Experiment gives B6P (R-3m) a band gap of 3.3 eV (boron carbide type, 300 K, indirect, E perpendicular to c, optical absorption). At the vdW-DF level, boron subphosphide (B$_{6}$P) (R$\bar{3}$m, #166) shows a calculated widest DOS gap near the Fermi level E$_{F}$ of 2.621 eV and a calculated HOMO-LUMO gap of 2.621 eV.

At the HSE06+D3(BJ) level, the neutral Se vacancy (V$_\text{Se}$) (site 1 of 3) in ordered AlSe$_{0.75}$S$_{0.25}$ (P3m1, #156) (32-atom host supercell) shows a calculated widest DOS gap near the Fermi level E$_{F}$ of 1.299 eV and a calculated HOMO-LUMO gap of 1.299 eV.

At the DFT (PBEsol) level, Al substituting for C in SiCO4 (C2221) (1 in 4) shows a calculated widest DOS gap near the Fermi level E$_{F}$ of 6.202 eV and a calculated HOMO-LUMO gap of 0.000 eV.

Experimentally, S (Fddd) has a band gap of 2.65 eV (298 K). According to DFT (PBEsol), sulfur (S) (P3$_{1}$21, #152) has a calculated widest DOS gap near the Fermi level E$_{F}$ of 1.824 eV and a calculated HOMO-LUMO gap of 1.824 eV.

In experiments on undoped AlP (zincblende, F-43m), the band gap is 2.45 eV (298 K, indirect). At the DFT (PBE) level, the neutral Cu interstitial (Cu$_\text{i}$) in zinc blende aluminum phosphide (54-atom host supercell) shows a calculated widest DOS gap near the Fermi level E$_{F}$ of 1.506 eV and a calculated HOMO-LUMO gap of 0.000 eV.

At the r²SCAN+rVV10 level, rhombohedral bismuth ferrite (R3c, #161) shows a calculated widest DOS gap near the Fermi level E$_{F}$ of 1.927 eV and a calculated HOMO-LUMO gap of 1.927 eV.

At the r2SCAN meta-GGA level, Pb substituting for Sb (Pb$_\text{Sb}$) in skutterudite iridium triantimonide (1 out of 24) shows a calculated widest DOS gap near the Fermi level E$_{F}$ of 0.225 eV and a calculated HOMO-LUMO gap of 0.000 eV.

At the DFT (PBE) level, Sc substituting for Ca in CaFCl (P63/mmc) (1 in 8) shows a calculated widest DOS gap near the Fermi level E$_{F}$ of 5.094 eV and a calculated HOMO-LUMO gap of 0.348 eV.